{"formula": "carbon substituted for silicon near the interface of SiO₂ with the (11̄00) face of 4H-SiC", "case": "interface 2, site 0.3 Å inside 4H-SiC, with 3 C and 1 O nearest neighbours bonded", "xc": "HSE", "remark": "one site in one model; one charge is only metastable; this method missed its lab check; includes rebonding", "vertical level above valence band of 4H-SiC (charge -1 to 0) [eV]": 1.76, "relaxation energy after the vertical transition (charge -1 to 0) [eV]": 1.83, "mass-weighted displacement ΔQ between the charge states (0/-1) [amu^½ Å]": 6.8}